When the (100) facet of scandium telluride Sc2Te3 [Fddd] (8.1 Å film) is calculated with HSE06 hybrid DFT, the computed smallest direct gap is 1.247 eV. We ran HSE06 hybrid DFT on the (010) facet of barium selenide Ba2Se3 [P-1] (4.9 Å film) and found that its computed smallest direct gap is 2.830 eV.